Computed values

PbFCl-type CaHCl, Br dopant on a Cl site (Br_Cl), 1 in 16 by MACE-MPA-0 (machine-learned potential) => substitution energy 0.52 eV
HgCd2STe2 (space group I-4m2, #119) by r2SCANh => calculated band gap 0.82 eV
Ba3SiO (space group Imma), H substituting for O, 1 in 6 by MACE-MPA-0 (machine-learned potential) => substitution energy 4.88 eV
RuW2Ta3 (space group P4/mmm, #123), Mn dopant on a W site (Mn_W), 1 in 8 by r2SCAN => near-Fermi-level density of states (DOS, window half-width ≈ 0.4 eV) 0.479 states/eV per atom